Simulation summary

When a surface Hf atom (bonded to 6 O, and to O of the adsorbate; 1.6 Å below the adsorbate-free surface's top heavy atom) beside intact adsorbed RuCpEt(CO)2 on hydroxylated m-HfO2(-111) with terminal and bridging OH coverages of 2.3 and 2.3 nm⁻² (coverage 0.76 per nm²) is calculated with HSE06 ΔSCF on r2SCAN+rVV10 geometries (remark: its lab check passed, but had no case like this; less sure for a transition metal in a compound), the core-level Hf 4f7/2 binding-energy shift (relative to the substrate's own line) is 0.34 eV.